Q: What does r²SCAN+D3(BJ)-ATM give for LuLiSiCO6 (space group #146) (remark: doubtful: the cell and its end members may not have kept one structure)?
A: The excess enthalpy over a mechanical mixture of R-3 LiLuC2O6 and R-3 LiLuSi2O6 is 114.3 meV atom⁻¹.